Computed values

Compound  Symmetry  System  Theory  Remark  Result
CuPtF6  Cc  -  DFT (r2SCAN)  -  rms displacement at 298 K (Cu, a) 0.093 Å; rms displacement at 298 K (Cu, b) 0.097 Å; rms displacement at 298 K (Cu, c) 0.084 Å; rms displacement at 298 K (Pt, a) 0.089 Å; rms displacement at 298 K (Pt, b) 0.081 Å; rms displacement at 298 K (Pt, c) 0.077 Å
ordered Cs0.5K0.5FeS2  C2  -  r²SCAN+SOC  -  magnetic anisotropy constant 0.0002 MJ/m³; magnetic anisotropy energy 0.0001 meV per magnetic atom
Zr6BCl14  Cmce  -  DFT (r2SCAN)  -  hole mass (along a) 2.2 m_e; hole mass (along c) 2.9 m_e
RbUIrO6  Imma  -  DFT (r2SCAN)  -  sizes of spin moments (with spin-orbit coupling, Ir) 0.30 μB; net spin moment (with spin-orbit coupling) 0.16 μB per formula unit
Nb2CSe2  P-3m1  -  r²SCAN+rVV10  -  elastic constant (C14) -0.4 GPa
ε-Ag2V4O11  -  native vanadium interstitial  r²SCAN with HSE06 band edges  further charges may be stable  transition level below conduction band (+5/+4) 0.58 eV; transition level below conduction band (+4/+3) 0.35 eV
BaSr2In  P4mm  -  DFT (r2SCAN)  -  field gradient Vzz (Ba) -4.34 ×10²¹ V/m²; field gradient's asymmetry (Ba) 0.00; quadrupole coupling size (Ba) 24.7 MHz; highest NQR line (Ba) 12.4 MHz; field gradient Vzz (In) -7.32 ×10²¹ V/m²; field gradient's asymmetry (In) 0.00
Sr6CaZr(BO3)6  R-3  La on Ca's site, in the growth that favours it most  r²SCAN with HSE06 band edges  further charges may be stable  formation energy with Fermi level in mid gap -0.35 eV